Computed values

compound & system & functional & remark & ¹⁷O a_iso [MHz] & principal ¹⁷O HFCC (smallest in magnitude) [MHz] & intermediate-magnitude principal value of the ¹⁷O hyperfine tensor [MHz] & largest-magnitude principal component of the oxygen-17 hyperfine interaction [MHz] \\
\hline
amorphous ternary oxide containing gallium and zinc in a mole ratio of 1 to 2 & O atom (neighbours Ga at 1.84 Å (which has 3 O), Ga at 1.94 Å (5 O), Zn at 2.12 Å (4 O); 2.99 Å from the defect) at an O vacancy (charge +1; the missing O was bonded to 3 Ga and 1 Zn; nearest metals Ga at 1.7 Å, Ga at 1.9 Å, Ga at 2.3 Å, Zn at 2.4 Å and Ga at 3.1 Å) & LAK on r2SCAN geometries & not checked against measurements; a learned potential made the glass; this form is never the stable one in HSE06 & -27.1 & -16.6 & -17.2 & -47.4 \\
amorphous ternary oxide containing indium and gallium in a mole ratio of 1 to 2 & O atom (neighbours Ga at 1.84 Å (which has 4 O), In at 2.10 Å (5 O), In at 2.12 Å (6 O); 3.93 Å from the defect) at an O vacancy holding one H (charge 0; as H on metal; the missing O was bonded to 1 In and 2 Ga; nearest metals Ga at 1.7 Å, Ga at 1.9 Å, Ga at 3.0 Å, Ga at 3.2 Å and In at 3.3 Å) & LAK on r2SCAN geometries & not checked against measurements; a learned potential made the glass; it may ionize in a larger cell; this form is never the stable one in HSE06 & -54.6 & -46.6 & -47.0 & -70.1 \\